Calculated properties

## non-crystalline In–Ga–Zn oxide with [In]:[Ga]:[Zn] = 1:1:2, O atom (neighbours Ga at 1.91 Å (which has 5 O), Zn at 2.08 Å (4 O), Zn at 2.09 Å (4 O), In at 2.21 Å (6 O); 2.25 Å from the defect) at an O vacancy (charge +2; the missing O was bonded to 1 In, 1 Ga and 2 Zn; nearest metals Zn at 1.7 Å, In at 2.3 Å, Ga at 2.5 Å, Zn at 3.1 Å and Zn at 3.3 Å)
HSE06 ΔSCF on r2SCAN geometries results
remark: not checked against measurements; a learned potential made the glass; includes a lasting rearrangement of the glass; without the cell's charged background, about 0.2 eV higher per unit of positive charge
O 1s BE shift vs. mean O BE of the defect-free film: 0.24 eV

## an isolated pair of neutral Rb and Hg atoms, lowest electronic state found, the interaction energy over the bare nuclei's repulsion
scalar-relativistic r2SCAN results
remark: not checked against measurements
screening function at an interatomic distance of 0.35 Å: 0.0827
screening function at an interatomic distance of 0.4 Å: 0.0653
screening function at an interatomic distance of 0.45 Å: 0.0517
screening function at an interatomic distance of 0.5 Å: 0.0409
screening function at an interatomic distance of 0.6 Å: 0.0265
screening function at an interatomic distance of 0.7 Å: 0.0181

## melt-quenched amorphous InGaZnO₄ (quench rate 3 K/ps), Ga atom (bonded to 4 O; 3.08 Å from the defect) at interstitial H (charge -1; as H on metal; nearest metals Ga at 1.6 Å, Zn at 2.0 Å, Zn at 2.4 Å, Ga at 3.1 Å and Zn at 3.1 Å)
r2SCAN results
remark: not checked against measurements; a learned potential made the glass; usually not the lowest form at this charge; without the cell's charged background, about 0.2 eV higher per unit of positive charge; with the core hole its sign may differ
initial-state Ga 1s binding energy relative to the average for gallium in the defect-free film: 0.25 eV
change in the atom's initial-state Ga 1s binding energy on introducing the defect: 0.07 eV

## H-terminated Si(111) (one H per surface Si atom), etch step (*Si)3SiBr + HF(g) → (*Si)2SiBrF + *SiH (HF breaking the Si-Si back bond), periodic slab with a lateral area of 1.15 nm²
RPBE//r2SCAN+rVV10 results
remark: not checked against measurements; other bonds change too
E_rxn (product minus isolated reactants): 0.35 eV

## gaseous IrCp(C2Me2)(CO), name: (2-butyne)(carbonyl)(cyclopentadienyl)iridium
ωB97M-V//ωB97X-D3(BJ) results
contribution of carbon 2p atomic orbitals to the molecular orbital holding the excess electron in the rearranged anion: 52 %
contribution of iridium 5d atomic orbitals to the molecular orbital holding the excess electron in the rearranged anion: 43 %
RMS radius of the excess-electron orbital in the rearranged anion: 2.2 Å

## amorphous ZrF4, reaction Zr* + F* + Hacac(g) → Zr(acac)* + HF(g) at a top Zr atom (originally bonded to 6 F), 1.39 nm² cell
r2SCAN+rVV10 results
remark: not checked against measurements; one site of one small amorphous model
reaction energy of ligand uptake: -0.72 eV

## amorphous In-Ga-Zn oxide (In:Ga:Zn = 5:1:6), Zn atom (bonded to 5 O; 3.77 Å from the defect) at an O vacancy (charge +2; the missing O was bonded to 1 In and 3 Zn; nearest metals Zn at 1.8 Å, Zn at 2.4 Å, Zn at 2.5 Å, Zn at 2.9 Å and In at 3.2 Å)
LAK on r2SCAN geometries results
remark: such values missed their lab check; a learned potential made the glass; the sign means little, as η is near 1
zinc-67 quadrupolar coupling C_Q: 8.8 MHz

## amorphous In-Zn oxide (In:Zn = 1:2), In atom (bonded to 4 O; to 6 O without the defect; 2.49 Å from the defect) at an O vacancy holding one H (charge +1; as H on metal; the missing O was bonded to 4 In; nearest metals In at 1.9 Å, In at 2.2 Å, In at 2.5 Å, Zn at 2.9 Å and In at 2.9 Å)
HSE06 on r2SCAN geometries results
remark: such values missed their lab check, which had only other elements; a learned potential made the glass
quadrupole coupling constant C_Q of ¹¹⁵In: -261 MHz

## Ru(0001) surface with a 1/4 ML p(2×2) oxygen adlayer in hcp hollow sites, O atom (in ClMoO2; bonded to Mo, and to Ru of the surface) of the adsorbed product of the step MoO2Cl2 → MoO2Cl* + Cl*, at a coverage of 0.99/nm²
RPBE ΔSCF on r2SCAN+rVV10 geometries results
remark: its lab check passed, but had no case like this; the product may have lower forms
E_B(O 1s) (E_F = 0, calibrated to one experimental line): 530.15 eV

## the reaction SiH3Cl* → SiH2Cl* + H* on Si-terminated tetragonal MoSi2(112) precovered with 16.9 Si per nm², 1.24 nm² cell
r2SCAN+rVV10//rev-vdW-DF2 results
remark: the same calculation in rev-vdW-DF2 missed its lab check on clean surfaces' barriers; the layer has a lower arrangement that the search missed; the surface itself rearranges; counts from the reactant's rearranged layer
apparent activation barrier, referenced to the gas-phase reactant: 0.05 eV
ΔE_TS relative to the clean surface (gas-phase reference for both): 0.04 eV

## amorphous Al₂O₃ surface with an OH density of 7.2 nm⁻², Mo(C6H6)2 adsorbed, in-plane cell area 1.11 nm², pressure of the gas 10 Pa
transition-state theory on r2SCAN+rVV10 results
remark: not checked against measurements; a structure isn't fully relaxed; one patch of a glass that a learned potential made; the slab has a lower form
log10(equilibrium coverage) of the molecularly adsorbed species at 250 °C, as a fraction of sites and with reactions neglected: -4.6

## gaseous CuH(acac)⁻, singlet, anion of: (acetylacetonato)hydridocopper
ωB97X-D3(BJ) results
zero-point energy correction: 3.185 eV

## indium zinc oxide (amorphous, 1 In per 3 Zn), In atom (neighbours O at 2.12, 2.12, 2.15 and 2.36 Å; nearest metal Zn at 2.91 Å; 1.93 Å from the defect) with the most spin in its sphere at an O vacancy (charge +1; the missing O was bonded to 1 In and 3 Zn; nearest metals In at 1.9 Å, Zn at 2.0 Å, Zn at 2.1 Å, Zn at 2.3 Å and Zn at 3.4 Å)
LAK on r2SCAN geometries results
remark: a learned potential made the glass; it may ionize in a larger cell; this form is never the stable one in HSE06
spin-up minus spin-down s-electron count in the atomic PAW sphere: 0.112 electrons
p spin population ρ_p inside the atom's PAW sphere: 0.083 electrons
n_d↑ − n_d↓ in the atom's PAW sphere: 0.000 electrons

## the reaction Nb(N(CH3)2)5(g) + 2 SiH4(g) → NbSi2(s) + 5 CH3NCH2(g) + 13/2 H2(g)
CCSD(T) with measured sublimation enthalpies and rev-vdW-DF2's formation energy of the solid results
Δ_rH(298 K): 3.25 eV

## TlPd₅As (space group P4/mmm), cell and coordinates from the r²SCAN meta-GGA
HSE06 results
specific Sharvin conductance, (001) plane: 0.242 ×10¹⁵ S/m²
specific Sharvin conductance, (100) plane: 0.190 ×10¹⁵ S/m²
specific Sharvin conductance, (110) plane: 0.203 ×10¹⁵ S/m²
specific Sharvin conductance, (101) plane: 0.203 ×10¹⁵ S/m²
specific Sharvin conductance, (111) plane: 0.204 ×10¹⁵ S/m²

## two-atom system of uncharged F and Co in free space, lowest state found, referenced to the free atoms
scalar-relativistic MP2 results
remark: not checked against measurements
two-body interaction energy at 0.125 Å separation: 11666.9 eV
two-body interaction energy at 0.15 Å separation: 8421.3 eV
two-body interaction energy at 0.2 Å separation: 4771.5 eV
two-body interaction energy at 0.25 Å separation: 2963.9 eV
two-body interaction energy at 0.3 Å separation: 1982.1 eV
two-body interaction energy at 0.35 Å separation: 1385.1 eV

## Cl on O's site in amorphous In-Zn oxide (In:Zn = 1:1), Fermi level at the conduction band minimum, against ½Cl2 and ½O2
HISS results
remark: a learned potential made the glass; not checked against measurements; some sites trap no further electrons
std. dev. of formation energy over sites, q = +1: 0.46 eV

## Si–Si bond oxidation in SiH₂F-SiH₃ (Si cluster model) by aqueous HO₂⁻, extra explicit H2O: 3, etchant: 1 mol/L, reaction type: multistep oxidation
PBE0-D3(BJ)/SMD//B3LYP-D4 results
remark: this method missed its lab check
reactant-complex free energy at 25 °C, referenced to the free reactants: 20.4 kJ/mol
free-energy difference at 25 °C (first intermediate, an adduct, minus separated reactants): 12.7 kJ/mol
Gibbs energy of the second transition state relative to the separated reactants (Si-O forms and Si-O breaks, 25 °C): 20.1 kJ/mol
Gibbs free energy change from the separated reactants to the second intermediate, an adduct, at 25 °C: -31.0 kJ/mol
Gibbs energy of the third transition state relative to the separated reactants (Si-O forms, Si-Si breaks and O-O breaks, 25 °C): -7.6 kJ/mol
product-complex free energy at 25 °C, referenced to the free reactants: -533.3 kJ/mol

## Al₂Pt (space group Fm-3m), Nᵢ migration
RPBE + harmonic transition-state theory on rescaled r2SCAN geometries and vibrations results
remark: not checked against measurements; a lower, broken-up form of the interstitial isn't counted
log₁₀[D(100 °C)/(m² s⁻¹)]: -11.9
log₁₀[D(400 °C)/(m² s⁻¹)]: -9.4
log₁₀[D(800 °C)/(m² s⁻¹)]: -8.3
diffusion E_a (local Arrhenius slope, 400 °C): 0.41 eV
log₁₀[D₀/(m² s⁻¹)] at 400 °C: -6.4

## Si dangling bond (three C back bonds) near the interface of SiO₂ with the polar faces of 4H-SiC, 0.8 Å into the 4H-SiC from interface 1, the Si face, (0001), of 4H-SiC against SiO2, total charge -1, reaction: Si-H + H in a bond of the channel → bare Si + H2
r2SCAN results
remark: one path at one site in one model; the bonds that change differ from those named; an end point may not be fully relaxed; more than one step, with one saddle converged; the path dips below its end; the reactants have a lower arrangement; only H's modes are counted; the same calculation in HSE06 missed its lab check
vibrational zero-point term in the forward activation barrier for ¹H: -0.115 eV
ZPE(TS) − ZPE(initial state), D isotope: -0.081 eV
ΔZPE‡_rev (H): 0.032 eV
ΔZPE of the reverse barrier with deuterium: 0.023 eV
ΔE_ZPE (reaction, H): -0.148 eV
difference in zero-point energy between products and reactants, with deuterium: -0.104 eV

## a 5-layer stack of BN in Ab Ba Cb Bc Cb stacking, sites lettered from the bottom, anions in capitals
HSE06-D3(BJ) on r2SCAN+rVV10 geometries results
remark: not checked against measurements
electrostatic potential of the top vacuum region relative to the bottom one: -118.7 mV
OOP 2D polarization (positive when pointing up): -1.051 pC/m

## adsorbate-free Rh (111) facet, N atom (in H3NSi3; bonded to 3 Si, and to Rh of the surface) of reacted trisilylamine (split into H3NSi3 (on Rh) and 6 × H (on Rh)), at a coverage of 1.01/nm²
PBEsol ΔSCF on r2SCAN+rVV10 geometries results
remark: not checked against measurements; other products may be lower
N 1s binding energy shift relative to N bonded to 3 Si in gas-phase SiH₃(NSi₂H₆), with the work function of the adsorbate-free surface added: -1.46 eV

## As substituting for one Si atom at a depth of 4.6 Å in Si/Ti-terminated C54-TiSi₂(131), lattice constants ordered a < b < c
r2SCAN+rVV10 on rescaled rev-vdW-DF2 geometries results
remark: the same calculation in rev-vdW-DF2 missed its lab check on pure metals
E_form(As_Si) with respect to AsH₃(g) − 3/2 H₂(g) and solid Si: -0.73 eV

## adsorbed Si₅H₁₂ on alpha-cristobalite SiO₂(101), 4.9 single SiOH/nm², associative (non-dissociative) adsorption at 0.61 nm⁻²
ωB97M-V//r2SCAN+rVV10 results
remark: the same calculation in r2SCAN+rVV10 missed its lab check
adsorption energy E_ads (negative = exothermic): -0.63 eV

## gaseous Mn(CO)3, name: tricarbonylmanganese
B2GP-PLYP-D3(BJ)//ωB97X-D3(BJ) results
remark: this method's mean absolute error is over its lab check's limit; spin-contaminated
adiabatic ionization potential: 6.46 eV

## gas-phase dissociative ionization e⁻ + AlCl2(NMe2) → AlCl2 + NMe2⁺ + 2 e⁻
ωB97M-V//ωB97X-D3(BJ) results
remark: not checked against measurements; a ground state's spin is unsure; the ion is taken intact, though it has a lower isomer
thermodynamic energy threshold E_thr at 0 K: 12.87 eV

## non-crystalline In–Ga–Zn oxide with [In]:[Ga]:[Zn] = 10:1:1, O atom (neighbours In at 2.13 Å (which has 5 O), In at 2.15 Å (6 O), In at 2.19 Å (5 O), Zn at 2.24 Å (4 O)), defect-free, melt-quenched sample 2
r2SCAN results
remark: not checked against measurements; a learned potential made the glass
initial-state O 1s binding energy relative to the average for oxygen in the defect-free film: 0.26 eV

## two-atom system of uncharged Sc and Lu in free space, lowest state found, referenced to the free atoms
scalar-relativistic ωB97M-V results
remark: not checked against measurements
two-body interaction energy at 2.2 Å separation: 0.804 eV
two-body interaction energy at 2.4 Å separation: 0.029 eV

## hydrolysis of the Si–O bond in the SiO₂ cluster model Si(OH)₃-OSi(OH)₃ by H2O in aqueous solution, associative mechanism, in pure water, 2 extra water molecules treated explicitly
ωB97M-V/C-PCM//B3LYP-D4 results
remark: this method missed its lab check
reactant-complex free energy at 25 °C, referenced to the free reactants: -0.6 kJ/mol
free-energy difference at 25 °C (first intermediate, an adduct, minus separated reactants): 55.4 kJ/mol
Gibbs free energy change from the separated reactants to the second intermediate, an adduct, at 25 °C: 93.6 kJ/mol
ΔG(TS3, Si–O cleavage + H transfer) vs. separated reactants at 25 °C: 92.9 kJ/mol
product-complex free energy at 25 °C, referenced to the free reactants: 19.6 kJ/mol

## the gas-phase dissociative ionization e⁻ + C2F3Cl → CFClCF + F⁺ + 2 e⁻, parent molecule: chlorotrifluoroethylene
r2SCAN-D4//ωB97X-D3(BJ) results
thermodynamic energy threshold E_thr at 0 K: 22.82 eV

## tetragonal HfO₂ (P42/nmc) with Zr on 25% of cation sites in a layer-by-layer filling of adjacent cation planes normal to the polar phase's c axis, fully relaxed Hf₂₄Zr₈O₆₄ supercell
PBEsol results
smallest pseudocubic lattice constant: 5.050 Å
pseudocubic lattice parameter b_pc, with a_pc ≤ b_pc ≤ c_pc: 5.051 Å
longest cell edge in the pseudocubic setting: 5.171 Å

## β-Si₃N₄, defect pair of a B-on-Si substitution and a vacant N site (B_Si–Va_N), charge -1, spin 1/2, on the N site with 3 Si at a mean 1.73 Å, about Cs symmetry, nucleus: N with 3 Si at 1.71 to 1.81 Å, 1.81 Å from the atom with the most spin, mean of 2 alike
r2SCAN on HSE06 geometries results
remark: this charge is never the stable one; in a test radical the isotropic part was over 25% off the all-electron value
¹⁴N isotropic hyperfine coupling constant: 9.33 MHz
b(¹⁴N) in A∥ = a + 2b: 0.55 MHz